DFT results

| Formula | Space group | Method | ΔHf [eV per atom] |
|---|---|---|---|
| Sc5Ga | Cm | r2SCAN meta-GGA | -0.19 |
| orthorhombic Nb3V5 | Cmmm, #65 | r2SCAN meta-GGA | 0.03 |
| Cs2KHfOF5 | I4mm | r2SCAN meta-GGA | -3.40 |
| rhombohedral Li4Tm3YSe8 | R-3m, #166 | r2SCAN meta-GGA | -1.96 |
| triclinic AgIrO3 | P-1, #2 | r2SCAN meta-GGA | -0.58 |
| La2PtGe3 | Pmm2 | r2SCAN meta-GGA | -1.03 |
| orthorhombic BaNdAgS3 | Cmcm, #63 | r²SCAN+rVV10 | -1.91 |
| cubic SrPaF6 | Fm-3m, #225 | r2SCAN meta-GGA | -4.12 |
| tetragonal K3Ag2MgF9 | P4/mmm, #123 | r2SCAN meta-GGA | -2.53 |
| triclinic C22H26CuF6N6O2Si | P-1, #2 | r²SCAN+rVV10 | -0.49 |
| trigonal CaPaWO6 | P-31c, #163 | r2SCAN meta-GGA | -3.07 |
| rhombohedral SrCa2Pt9 | R-3m, #166 | r2SCAN meta-GGA | -0.83 |
| orthorhombic Sc3Pt | Cmcm, #63 | r2SCAN meta-GGA | -0.73 |
| monoclinic KCoIrSe3 | P21/m, #11 | r2SCAN meta-GGA | -0.63 |
| orthorhombic La3Pd4P4 | Immm, #71 | r2SCAN meta-GGA | -1.26 |
| triclinic LiCr(PO4)(OH) | P-1, #2 | r²SCAN+U | -2.34 |